Computed values

1. Co4AgCu3 (I4/mmm), +2.4% uniaxial strain along [001], other dimensions held: PBE mean nearest-neighbor separation 2.512 Å, shortest Cu–neighbor distance in the first coordination shell 2.512 Å, maximum distance from Cu to its first-shell neighbors 2.730 Å
2. Al2SeS, sheet: LDA mean nearest-neighbor separation 2.366 Å, out-of-plane distance between the outermost atoms 4.805 Å, lattice parameter a 3.608 Å, average distance from the Al site to its 4 nearest neighbors 2.416 Å